DFT results

- Ga4AlBP6 [P3m1]: GFN1-xTB (tight binding) (remark: without LO-TO splitting) highest zone-center phonon frequency 645 cm⁻¹
- Cr4AgHgSe8 (chromium silver mercury selenide) [F-43m, cubic]: PBEsol (remark: without LO-TO splitting) highest zone-center phonon frequency 282 cm⁻¹
- dhcp Al, +2.25% biaxial strain in (0001), no Poisson relaxation: PBEsol (remark: without LO-TO splitting) highest zone-center phonon frequency 308 cm⁻¹
- AuBe5-type Ni5U, +4.5% isotropic strain within the (111) plane: BEEF-vdW (remark: without LO-TO splitting) highest zone-center phonon frequency 363 cm⁻¹
- Mo2CrRhN (molybdenum chromium rhodium nitride) [P4/mmm, tetragonal]: PBEsol (remark: without LO-TO splitting) highest zone-center phonon frequency 703 cm⁻¹
- Cu2InO4 (copper indium oxide) [I41/a, tetragonal]: MACE-MPA-0 (machine-learned potential) (remark: without LO-TO splitting) highest zone-center phonon frequency 553 cm⁻¹
- Ni3Fe2Co2 [Imm2]: MEAM (force field) (remark: without LO-TO splitting) highest zone-center phonon frequency 302 cm⁻¹
- monoclinic CBr4 [C2/c, monoclinic], P = 2 GPa: r²SCAN+D3(BJ) (remark: without LO-TO splitting) highest zone-center phonon frequency 660 cm⁻¹
- Mn-Ru-Fe compound Mn5RuFe4 [P4/mmm, tetragonal]: SevenNet-l3i5 (machine-learned potential) (remark: doubtful: it relaxed to a cell whose proportions differ from the given one's by over 8%; without LO-TO splitting) highest zone-center phonon frequency 368 cm⁻¹
- MoTiGe2Si2 [F222, orthorhombic]: PBEsol (remark: without LO-TO splitting) highest zone-center phonon frequency 397 cm⁻¹
- Sc4GaC2Pb [P-6m2, hexagonal]: HSE06 (remark: without LO-TO splitting) highest zone-center phonon frequency 582 cm⁻¹
- Co-Li compound CoLi7 [Fm-3m, cubic]: r2SCAN (remark: not the ground state; doubtful; without LO-TO splitting) highest zone-center phonon frequency 412 cm⁻¹
- Nb-W-Al compound NbW6Al [R-3m, rhombohedral]: PBEsol (remark: without LO-TO splitting) highest zone-center phonon frequency 312 cm⁻¹
- C7H6N4S [P-1], at 1.5 GPa: rVV10 (remark: without LO-TO splitting) highest zone-center phonon frequency 3064 cm⁻¹
- SrCaV2O7 (strontium calcium vanadium oxide) [C2, monoclinic]: PET-OMAD-S (machine-learned potential) (remark: without LO-TO splitting) highest zone-center phonon frequency 898 cm⁻¹
- SrPdNiSi5 [Imm2]: PET-OMat-S (machine-learned potential) (remark: without LO-TO splitting) highest zone-center phonon frequency 473 cm⁻¹
- Zr-Ru-Fe-Pb compound ZrRuFePb [F-43m, cubic]: optPBE-vdW (remark: without LO-TO splitting) highest zone-center phonon frequency 196 cm⁻¹
- Ti-Ni-Al compound Ti2NiAl3 [R-3m, rhombohedral]: HSE06 (remark: without LO-TO splitting) highest zone-center phonon frequency 538 cm⁻¹
- C6H2B2Cl2O4 [P-1, triclinic], P = 6 GPa: rVV10 (remark: without LO-TO splitting) highest zone-center phonon frequency 3238 cm⁻¹
- Sc2NaInSe4 (scandium sodium indium selenide) [P2/m, monoclinic]: PET-MAD-S 1.6 (machine-learned potential) (remark: without LO-TO splitting) highest zone-center phonon frequency 283 cm⁻¹
- As2TeSeBr2 [Pm, monoclinic]: PET-OMat-S+D3(BJ) (machine-learned potential) (remark: without LO-TO splitting) highest zone-center phonon frequency 239 cm⁻¹
- Ba-Ru-Au compound Ba4RuAu [C2/m, monoclinic]: PBEsol (remark: without LO-TO splitting) highest zone-center phonon frequency 104 cm⁻¹
- Sr-Ag-In compound SrAgIn [P-62m, hexagonal]: PET-MAD-S 1.6 (machine-learned potential) (remark: without LO-TO splitting) highest zone-center phonon frequency 131 cm⁻¹
- Pb2SiTeSe3 [P21/m]: PET-MAD-S 1.6 (machine-learned potential) (remark: without LO-TO splitting) highest zone-center phonon frequency 426 cm⁻¹
- Co-Zn-Ni compound Co2Zn2Ni3 [R3m, rhombohedral]: SevenNet-l3i5 (machine-learned potential) (remark: without LO-TO splitting) highest zone-center phonon frequency 319 cm⁻¹
- Co-Ti-Al compound Co2Ti3Al3 [P4/mmm, tetragonal]: PBEsol (remark: without LO-TO splitting) highest zone-center phonon frequency 346 cm⁻¹
- ordered Ga0.25Al0.75P [Pmm2, orthorhombic], +1.5% biaxial strain in (100), no Poisson relaxation: PBEsol (remark: without LO-TO splitting) highest zone-center phonon frequency 424 cm⁻¹
- Sc2PSbO8 [Cmmm, orthorhombic]: SevenNet-0 (machine-learned potential) (remark: without LO-TO splitting) highest zone-center phonon frequency 791 cm⁻¹
- Pt-Co-Pd compound PtCo2Pd [P3m1, trigonal]: PBEsol (remark: without LO-TO splitting) highest zone-center phonon frequency 301 cm⁻¹
- SrPt4O8 (strontium platinum oxide) [R-3m, rhombohedral]: CHGNet 0.3.0 (machine-learned potential) (remark: without LO-TO splitting) highest zone-center phonon frequency 526 cm⁻¹
- Zn2TaN3 (zinc tantalum nitride) [C2/m, monoclinic]: PBEsol (remark: without LO-TO splitting) highest zone-center phonon frequency 691 cm⁻¹
- Au-Ni compound Au5Ni4 [C2/m, monoclinic]: EAM (force field) (remark: without LO-TO splitting) highest zone-center phonon frequency 176 cm⁻¹